Simulation summary

r2SCAN+rVV10//rev-vdW-DF2 predicts that the reaction Si2H6* → SiH3SiH2* + H* on Si-terminated tetragonal MoSi2(112) precovered with 2.4 (CH3)3CN per nm² (1.65 nm² cell) (remark: not checked against measurements) has a ΔE of reaction with adsorbates at infinite separation of -0.97 eV.